Simulation summary

According to LAK on r²SCAN geometries, MgZnO2 (Pmc21) with Sn replacing 12.5% of the Zn atoms, i.e. 2.6×10²¹ Sn atoms per cm³ (ordered alloy, periodic array of neutral dopants, at the undoped r2SCAN lattice, no spin-orbit coupling) (remark: not checked against measurements; the host is distorted throughout the cell; the conduction band edge is ill-defined) has an energy shift on doping of the lowest component of the split conduction band minimum of -1.757 eV, a spectral weight of the lowest CBM-derived level of 44 %, an energy shift on doping of the second-lowest component of the split conduction band minimum of 1.081 eV and a spectral weight of the second-lowest sublevel of the split CBM of 49 %.